First-principles data

[DFT-PBE] ordered Ta₀.₅Nb₀.₅PO₅ in P4mm, tetragonal, v_O× center (site 3 of 4), 28 atoms/cell: maximum change in position of a host atom = 0.231 Å
[DFT-r2SCAN] AlMo₆Pt in Pm3̄, cubic: DOS near E_F (about ±0.4 eV) = 0.636 states/eV per atom
[DFT-PBE] cubic O₃SrTi, v_O× center, supercell size: 40 atoms, reference: pure elements (remark: doubtful: it includes the strain energy of another functional's geometry): E_form = 5.21 eV
[SevenNet-0+D3(BJ) (machine-learned potential)] HfO₈Si₂Sn in I4̄m2, tetragonal, v_O× center (3-fold site), supercell size: 36 atoms, reference: pure elements: E_form = 5.63 eV
[DFT (LDA)] InLiO in P4/mmm, tetragonal: DOS near E_F (about ±0.2 eV) = 0.145 states/eV per atom
[HSE06@PBE] rock-salt FNa, (001) surface plane, film thickness 9.0 Å: electron affinity = 0.82 eV
[DFT-PBEsol] Al₂AsInP₂ in P3m1, trigonal, Mg_In center, 1-in-4 replacement: theoretical largest eigenvalue gap in the neighborhood of the Fermi level = 1.240 eV, theoretical occupied-unoccupied gap = 0.000 eV
[PBE+rVV10L] α-PbO2-type SnO2 in Pbcn, (100) surface, 4.8 Å film (remark: doubtful: it includes the strain energy of another functional's geometry): γ_surf = 1.66 J/m2
[PET-OMat-S (machine-learned potential)] FePdSi₂Zr in I4̄m2, tetragonal: lowest optical phonon frequency at Γ (imaginary shown as negative) = 124.8 cm-1
[DFT-PBE] ordered Mg₀.₅Cd₀.₅Se in R3m, rhombohedral, (112̄0) surface plane, film thickness 10.8 Å: IP = 5.93 eV
[r2SCAN+D3(BJ)] β-N₄Si₃ in P6₃/m, hexagonal, (0001) surface plane, film thickness 5.8 Å: γ_surf = 3.14 J/m2 [lab value: N4Si3 (phase not stated): mean surface energy = 1.8 J/m² (clean powder surface)]
[DFT-PBEsol] IrPdSi₂ in Pmn2₁, orthorhombic, (100) surface plane, film thickness 3.5 Å: theoretical energy gap = 0.00 eV